Crystal, Space group, System, Theory, Remark, Result
Li2BrI, Cm, "(010) surface, 8.6 Å film", r2SCAN, -, valence band maximum below the vacuum level 6.93 eV
Mn2CoSi, Pmmm, -, EV93, doubtful, DOS within ~0.4 eV of EF 0.579 states/eV per atom; spin polarisation near the Fermi level 81.44 %; maximum local spin moment 2.869 μB
(11-20) Ga4AlN2As3 surface, #160, d_slab = 3.7 Å, HSE06, -, calculated minimum direct energy gap 2.818 eV
NiCu4, I4/m, "(110) surface, 11.9 Å film", r2SCAN, -, workfunction 4.41 eV
W3Mo2S7Se3, Cm, "N substituting for S (site 5 of 7), 1 in 14", r2SCAN+D3(BJ), doubtful, substitution energy 1.70 eV
GdAlO3 perovskite, #62, "Cd_{Al} center, x_Cd = 12.5%", PBEsol, "doubtful: the run may have ended in a false, metastable or unconverged electronic or spin state", net magnetic moment of the simulation cell (spin only) 57 μB
CaAl2O4, #11, "Ni_{Ca} center, 1/4 substitution", HISS, -, calculated max. energy gap near EF 5.501 eV; calculated HOMO-LUMO energy gap ΔEHL 5.501 eV; net magnetic moment of the simulation cell (spin only) 2 μB; maximum local spin moment 1.754 μB
Zr3MoRh2, #164, "Au_{Rh} center (site 1 of 3), 1/12 substitution", HSE12s, -, DOS within ~0.4 eV of EF 0.450 states/eV per atom
Ni5Cu4, I4/mmm, -, MACE-MPA-0 (machine-learned potential), -, E_form 0.03 eV/atom
BaYB12, #123, "V_{B} (q = 0) center (site 1 of 3), 28-atom simulation cell", HSE06, -, DOS within ~0.4 eV of EF 0.157 states/eV per atom
monoclinic GdNbO4, -, "H_{O} center (4-fold site), x_H = 6.25%", PBEsol, -, lattice constant a 7.026 Å; lattice constant b 11.03 Å; cell length c 5.069 Å; mean distance between the dopant and the closest atom 1.910 Å; relative change in volume per atom -0.068 %
PuGa6, #125, "Pb_{Ga} center (5-fold site), 1/24 substitution", HSE06, not the ground state, DOS within ~0.4 eV of EF 0.213 states/eV per atom; spin polarisation near the Fermi level 13.63 %; net magnetic moment of the simulation cell (spin only) 20.24 μB; maximum local spin moment 4.880 μB